Simulation summary

At the r2SCAN meta-GGA level, monoclinic Cs2Ga2P2O [C2/m, no. 12] shows a CBM effective mass of 0.33 m_e.
According to DFT-LDA, YMoN3 [Pmc21] has a CBM effective mass of 1.37 m_e.
At the DFT (PBEsol) level, orthorhombic CsLi2Sb [Pmmn, no. 59] shows a CBM effective mass of 0.24 m_e.
According to DFT-LDA, an atomically thin sheet of rhombohedral TiCl2 [R3m, no. 160] (4 ML) has a CBM effective mass of 1.30 m_e.
According to DFT (PBEsol), tetragonal HgP2 [P43212, no. 96] has a CBM effective mass of 0.19 m_e.
According to r2SCAN+D3(BJ), an atomically thin sheet of monoclinic Mo2S3Te [C2/m, no. 12] (2 ML) (remark: doubtful) has a CBM effective mass of 0.65 m_e.
At the DFT (PBEsol) level, orthorhombic Li2CuPS4 [Aem2, no. 39] (remark: doubtful) shows a CBM effective mass of 1.24 m_e.
At the PBEsol+D3(BJ) level, monoclinic Cd4Te2SSe [Cm, no. 8] shows a CBM effective mass of 0.07 m_e.
At the SCAN+rVV10 level, an atomically thin sheet of monoclinic TeSe2 [C2, no. 5] (2 ML) shows a CBM effective mass of 0.33 m_e.
According to DFT (PBEsol), Ba4ZnHgO6 [Cc] has a CBM effective mass of 0.46 m_e.
According to TASK, an atomically thin sheet of monoclinic Zr4S7Se [Cm, no. 8] (thickness 1 layer) has a CBM effective mass of 0.53 m_e.
According to r2SCAN+rVV10, monoclinic HfTiSnS6 [Cm, no. 8] has a CBM effective mass of 0.69 m_e.
According to HSE06+D3, PbZnTe2 [P3m1] has a CBM effective mass of 0.12 m_e.
At the DFT (PBEsol) level, orthorhombic MgZnGeO4 [Imma, no. 74] shows a CBM effective mass of 0.27 m_e.
At the rVV10 level, orthorhombic CaThBr6 [Pmma, no. 51] (remark: doubtful) shows a CBM effective mass of 4.14 m_e.
According to optB88-vdW, Cd3S2O [Cc] has a CBM effective mass of 0.08 m_e.
At the LAK level, Mg4TeS3 [Cm] shows a CBM effective mass of 0.30 m_e.
At the vdW-DF-cx level, AcLaS4 [Cm] shows a CBM effective mass of 0.61 m_e.
At the HLE17 level, monoclinic OsRuP4 [P2/m, no. 10] shows a CBM effective mass of 0.78 m_e.
At the DFT-LDA level, tetragonal Ti2Pd2GaSb [I-42d, no. 122] (remark: doubtful) shows a CBM effective mass of 0.96 m_e.
At the r2SCAN+D3(BJ) level, an atomically thin sheet of monoclinic BiSBr [P21/m, no. 11] (5 ML) shows a CBM effective mass of 0.28 m_e.
According to DFT-LDA, monoclinic CoCl3 [C2/m, no. 12] has a CBM effective mass of 1.85 m_e.
According to HISS+SOC, trigonal RbLiGeF6 [P312, no. 149] has a CBM effective mass of 0.63 m_e.
At the HSE06 hybrid DFT level, CuIn2AsTe2 [I-4m2] shows a CBM effective mass of 0.05 m_e.
At the r2SCAN+D3(BJ) level, a sheet of AlCl3 [R-3] (2 layers) shows a CBM effective mass of 1.42 m_e.
At the HSE06 hybrid DFT level, monoclinic Cs4BiSbO5 [Cm, no. 8] (remark: doubtful: two programs disagree under PBEsol) shows a CBM effective mass of 1.28 m_e.
At the r2SCAN meta-GGA level, monoclinic Ba2Hf3O8 [C2/m, no. 12] shows a CBM effective mass of 0.72 m_e.
At the mBEEF level, CsRbPdH4 [P-4n2] shows a CBM effective mass of 1.07 m_e.
At the r2SCAN meta-GGA level, triclinic AlBiV2O8 [P-1, no. 2] (remark: doubtful) shows a CBM effective mass of 2.36 m_e.
According to GLLB-SC, monoclinic Zn3SiGe2P6 [C2, no. 5] has a CBM effective mass of 0.20 m_e.
At the r2SCAN meta-GGA level, Ga2GeS [I-42d] shows a CBM effective mass of 0.08 m_e.
At the HSE06+D3 level, VTe2H [R3m] shows a CBM effective mass of 0.58 m_e.